{"formula": "wurtzite aluminum nitride", "case": "Ga–Ca defect pair (Ga(Al)–Ca(Al)), charge +1, spin 1, about C1 symmetry, nucleus: Al with 4 N at 1.85 to 1.90 Å, 1.9 Å from the atom with the most spin", "xc": "r2SCAN on HSE06 geometries", "remark": "the isotropic part lacks core polarization", "isotropic ²⁷Al hyperfine coupling a [MHz]": -13.4, "axial ²⁷Al hyperfine coupling b (A∥ = a + 2b) [MHz]": 0.29}
{"formula": "α-alumina", "case": "Zr–La defect pair (Zr(Al)–La(Al)), charge -1, spin 1, about C1 symmetry, nucleus: Al with 6 O at 1.73 to 2.03 Å, 3.32 Å from the atom with the most spin", "xc": "PBEsol on HSE06 geometries", "remark": "the isotropic part lacks core polarization", "isotropic ²⁷Al hyperfine coupling a [MHz]": 16.6, "axial ²⁷Al hyperfine coupling b (A∥ = a + 2b) [MHz]": 0.75}